DFT results

r2SCAN+U+rVV10 gives rhombohedral TlBiCo2Cl8 (#148) an energy above hull (E_hull) of 73 meV per atom, a density ρ of 4.29 g/cm3 and a formation enthalpy with spin-orbit coupling of -0.997 eV/atom.
r2SCAN meta-GGA predicts that trigonal ZnGaAlF6 (#149) has an energy above hull (E_hull) of 118 meV per atom, a cohesive energy per atom of 4.36 eV/atom and a density ρ of 3.56 g/cm3.
r2SCAN+rVV10 predicts that GdDyH2I4 (P-6m2) (remark: 4f levels left out) has an energy above hull (E_hull) of 0.0 meV per atom, a density ρ of 6.46 g/cm3 and a net moment μ_net not counting the dysprosium 4f electrons of 0.00 μB per formula unit.
r2SCAN+U predicts that Na4NiRhO6 (C2) has an energy above hull (E_hull) of 26 meV per atom and a density ρ of 4.49 g/cm3.